Computed values

Formula  Symmetry  Functional  Total-energy difference E − E(ordered I4mm) [meV atom⁻¹]
ordered KCaAs<sub>0.25</sub>P<sub>0.75</sub>  P-1, No. 2  GGA-PBEsol  -0.260